compound	system	theory	remark	result
H transfer from adsorbed cyclo[CH2CH2CHCHCH] to the Ru(0001) surface to form adsorbed cyclopentadiene	-	rev-vdW-DF2	-	carbon-hydrogen distance in the activated complex (bond being broken) 1.41 Å; ν‡ (magnitude of the imaginary frequency, fixed slab) 620 cm^-1; q_ads(TS), net Bader charge -0.31 e; E_ZPE(TS) − E_ZPE(IS) -0.11 eV
the reaction CCHCHC* → CCHCC* + H* on Co(0001)	-	rev-vdW-DF2	-	carbon-hydrogen distance in the activated complex (bond being broken) 1.40 Å; ν‡ (magnitude of the imaginary frequency, fixed slab) 798 cm^-1; q_ads(TS), net Bader charge -1.21 e; E_ZPE(TS) − E_ZPE(IS) -0.16 eV
reaction NiCp(NO)* + O* → Ni(cyclo[CCHCHCHCH])(NO)* + OH* on Ni(111)	-	rev-vdW-DF2	-	carbon-hydrogen distance in the activated complex (bond being broken) 1.52 Å; H···O distance in the TS geometry (bond making) 1.15 Å; ν‡ (magnitude of the imaginary frequency, fixed slab) 1124 cm^-1; q_ads(TS), net Bader charge -1.31 e; E_ZPE(TS) − E_ZPE(IS) -0.18 eV
the reaction CH2CCH2* → CH2CCH* + H* on Si-terminated NiSi2(111)	-	rev-vdW-DF2	-	carbon-hydrogen distance in the activated complex (bond being broken) 1.90 Å; ν‡ (magnitude of the imaginary frequency, fixed slab) 924 cm^-1; q_ads(TS), net Bader charge -2.17 e; E_ZPE(TS) − E_ZPE(IS) -0.20 eV
Ir(C2H5)Cl2* → Ir(C2H4)Cl2* + H* on Ir(111)	-	rev-vdW-DF2	further bonds break past the saddle	carbon-hydrogen distance in the activated complex (bond being broken) 1.34 Å; ν‡ (magnitude of the imaginary frequency, fixed slab) 160 cm^-1; q_ads(TS), net Bader charge -0.27 e; E_ZPE(TS) − E_ZPE(IS) -0.12 eV
dissociation of adsorbed hfac into CF3C(O)CC(CF3)O* and H* on Rh(211)	hfac: hexafluoroacetylacetonate	rev-vdW-DF2	-	carbon-hydrogen distance in the activated complex (bond being broken) 1.49 Å; ν‡ (magnitude of the imaginary frequency, fixed slab) 789 cm^-1; q_ads(TS), net Bader charge -0.75 e; E_ZPE(TS) − E_ZPE(IS) -0.16 eV
HCO* → CO* + H* on Mo(321)	-	rev-vdW-DF2	-	carbon-hydrogen distance in the activated complex (bond being broken) 1.51 Å; ν‡ (magnitude of the imaginary frequency, fixed slab) 812 cm^-1; q_ads(TS), net Bader charge -1.33 e; E_ZPE(TS) − E_ZPE(IS) -0.17 eV
CHC* → C2* + H* on the Si-terminated TaSi2(10-12) surface	-	rev-vdW-DF2	-	carbon-hydrogen distance in the activated complex (bond being broken) 1.59 Å; ν‡ (magnitude of the imaginary frequency, fixed slab) 1080 cm^-1; q_ads(TS), net Bader charge -2.51 e; E_ZPE(TS) − E_ZPE(IS) -0.19 eV
splitting of chemisorbed CH3NH into adsorbed CH2NH and a hydrogen adatom on Al-terminated θ-CuAl2(001)	-	rev-vdW-DF2	the barrier may be too low, as DFT didn't follow the whole path	carbon-hydrogen distance in the activated complex (bond being broken) 2.05 Å; ν‡ (magnitude of the imaginary frequency, fixed slab) 123 cm^-1; q_ads(TS), net Bader charge -0.93 e; E_ZPE(TS) − E_ZPE(IS) -0.16 eV
CH3CH2CH2CH3* → CH3CH2CH2CH2* + H* on the Ni/Si-terminated NiSi(010) surface (lattice parameters b < a < c)	-	rev-vdW-DF2	-	carbon-hydrogen distance in the activated complex (bond being broken) 1.40 Å; ν‡ (magnitude of the imaginary frequency, fixed slab) 1343 cm^-1; q_ads(TS), net Bader charge -0.25 e; E_ZPE(TS) − E_ZPE(IS) -0.16 eV
dissociation of adsorbed CH3CHCH2 into adsorbed CH3CHCH and H on Mo/Si-terminated tetragonal MoSi2(110)	-	rev-vdW-DF2	-	carbon-hydrogen distance in the activated complex (bond being broken) 1.76 Å; ν‡ (magnitude of the imaginary frequency, fixed slab) 786 cm^-1; q_ads(TS), net Bader charge -1.62 e; E_ZPE(TS) − E_ZPE(IS) -0.14 eV
the reaction CH3CHC* → CH2CHC* + H* on Al-terminated Al3Ti(110)	-	rev-vdW-DF2	-	carbon-hydrogen distance in the activated complex (bond being broken) 1.74 Å; ν‡ (magnitude of the imaginary frequency, fixed slab) 764 cm^-1; q_ads(TS), net Bader charge -2.09 e; E_ZPE(TS) − E_ZPE(IS) -0.20 eV
reaction Ti(CH3)2Cp2* → Ti(CH2)(CH3)Cp2* + H* on Si-terminated TiSi(210) (axes b < c < a)	-	rev-vdW-DF2	the barrier may be too low, as DFT didn't follow the whole path	carbon-hydrogen distance in the activated complex (bond being broken) 1.77 Å; ν‡ (magnitude of the imaginary frequency, fixed slab) 798 cm^-1; q_ads(TS), net Bader charge -0.65 e; E_ZPE(TS) − E_ZPE(IS) -0.19 eV
CH2CHO* → CH2CO* + H* on Cu(111)	-	rev-vdW-DF2	-	carbon-hydrogen distance in the activated complex (bond being broken) 1.84 Å; ν‡ (magnitude of the imaginary frequency, fixed slab) 590 cm^-1; q_ads(TS), net Bader charge -0.36 e; E_ZPE(TS) − E_ZPE(IS) -0.21 eV
surface reaction CH2NH* → CHNH* + H* on the Ni-terminated δ-Ni2Si(100) surface (axes b < a < c)	-	rev-vdW-DF2	-	carbon-hydrogen distance in the activated complex (bond being broken) 1.54 Å; ν‡ (magnitude of the imaginary frequency, fixed slab) 842 cm^-1; q_ads(TS), net Bader charge -0.31 e; E_ZPE(TS) − E_ZPE(IS) -0.15 eV